hexagonal TiAgAl (P63/mmc), lattice parameters set to TiPdAl values by HISS → calculated band-gap energy 0.00 eV
Hf2Nb4CN5 (P3m1) by DFT (r2SCAN) → near-Fermi-level density of states (DOS, window half-width ≈ 0.4 eV) 0.363 states/eV per atom